DFT results

Compound & Space group & Method & Remark & Mixing energy relative to TiRh$_3$In$_2$ and NbRh$_3$In$_2$ in the P4/mmm structure [meV/atom] \\
\hline
TiNbRh6In4 & I4/mmm & DFT (LDA) & doubtful: it includes the strain energy of another functional's geometry & 29.05 \\